Computed values

DD-PBE0 on HSE06 geometries run on wurtzite zinc monoxide, Ag_Zn-Si_Zn complex, charge +2, spin 1/2, about C1 symmetry finished: sum of Ag atomic spin populations = 0.41 electrons, sum of O atomic spin populations = 0.56 electrons, sum of Si atomic spin populations = 0.00 electrons, sum of Zn atomic spin populations = 0.03 electrons